Simulation summary

Compound; Symmetry; System; Method; Remark; Isotropic ⁶⁹Ga hyperfine coupling a [MHz]; Axial ⁶⁹Ga hyperfine coupling b (A∥ = a + 2b) [MHz]
wurtzite GaN; P63mc; Na on Ga's site, charge -1, spin 1/2, about Cs symmetry, nucleus: Ga with 4 N at 1.94 to 1.95 Å, 3.43 Å from the atom with the most spin; HSE; the isotropic part lacks core polarization; -9.65; 0.49